Computed values

Q: What does r²SCAN+U+rVV10 give for Tl2MnUCl8 (P2/m)?
A: The m_e* at 10° from [101] is 8.7 m_0, the electron effective mass along b is 15 m_0 and the m_e* at 19° from [10−1] is 16 m_0.

Q: What does r2SCAN give for Sr2MgO2Cl2 (I4/mmm)?
A: The in-plane electron effective mass m*_ab is 0.46 m_0 and the electron effective mass along [001] is 0.74 m_0.

Q: What does r²SCAN+rVV10 give for copper iodide (P-3m1)?
A: The in-plane electron effective mass m*_ab is 0.31 m_0 and the electron effective mass along [001] is 0.18 m_0.
In the lab, CuI (F-43m) shows an electron mass of 0.33 m_e (from emission band temperature shift, exciton-electron collision emission). In the lab, CuI (γ, zincblende, F-43m) shows an electron mass of 0.3 m_e.

Q: What does r²SCAN+U+rVV10 give for CaMn2I6 (P-31m)?
A: The in-plane electron effective mass m*_ab is 1.1 m_0.

Task: estimate the r2SCAN result for LiBi3S5 (C2/m).
Answer: electron effective mass along b 0.14 m_0, electron effective mass along a 0.56 m_0 and conduction-band effective mass normal to the (001) plane 8.2 m_0

Q: What does r²SCAN+rVV10 give for AgCd2GaSe4 (I-42m)?
A: The in-plane electron effective mass m*_ab is 0.11 m_0 and the electron effective mass along [001] is 0.10 m_0.

Task: estimate the r2SCAN result for Pr2H2SeS (P-3m1).
Answer: in-plane electron effective mass m*_ab 0.34 m_0 and electron effective mass along [001] 0.55 m_0

Task: estimate the r²SCAN+rVV10 result for BaGa2HfCl8 (P2/m).
Answer: electron effective mass along b 1.6 m_0, m_e* at 2° from [101] 2.4 m_0 and m_e* at 15° from [10−1] 4.1 m_0

Q: What does r2SCAN give for Sc11Sb3O24 (P1)?
A: The m_e* at 7° from [110] is 0.88 m_0, the m_e* at 6° from [1−10] is 1.3 m_0 and the m_e* at 8° from the ab-plane normal is 2.5 m_0.

Task: estimate the r2SCAN result for MgMnHfSe4 (Imma).
Answer: electron effective mass along b 0.34 m_0, electron effective mass along a 0.46 m_0 and electron effective mass along [001] 1.6 m_0

Task: estimate the r²SCAN+rVV10 result for Na2PoO2(OH)4 (C2/c).
Answer: electron effective mass along a 0.65 m_0, conduction-band effective mass normal to the (001) plane 0.68 m_0 and electron effective mass along b 0.71 m_0

Task: estimate the r2SCAN result for CdPt(PO4)2 (C2/m).
Answer: electron effective mass along b 0.78 m_0, m_e* at 2° from the ab-plane normal 8.4 m_0 and electron effective mass along a direction 2° from [100] 32 m_0

Q: What does r²SCAN+U+rVV10 give for Bi2MnBr8 (C2/m)?
A: The electron effective mass along b is 0.43 m_0, the electron effective mass along a direction 8° from [100] is 0.68 m_0 and the m_e* at 8° from the ab-plane normal is 1.5 m_0.

Q: What does r²SCAN+rVV10 give for Rb2AsP2 (Fmmm)?
A: The electron effective mass along [001] is 0.58 m_0, the electron effective mass along a is 0.86 m_0 and the electron effective mass along b is 1.3 m_0.

Task: estimate the r2SCAN result for Na2Mn2TiS6 (C2/m).
Answer: electron effective mass along b 1.7 m_0, effective electron mass at 12° to the a* axis 2.7 m_0 and effective electron mass at 12° to the c direction 8.2 m_0

Task: estimate the r2SCAN result for Tl2OsO2F4 (C2/m).
Answer: electron effective mass along b 1.0 m_0, electron effective mass along [101] 1.6 m_0 and effective electron mass at 25° to the c direction 17 m_0